Simulation summary

When c-[C(O)CCHCH₂CCHCHCH₂]* + O* → c-[C(O)CCHCHCCHCHCH₂]* + OH* on Rh(211) is calculated with r2SCAN+rVV10//rev-vdW-DF2 (remark: the same calculation in rev-vdW-DF2 missed its lab check; the slab's lower magnetic state isn't used), the transition-state energy relative to the separately adsorbed reactants is 1.23 eV.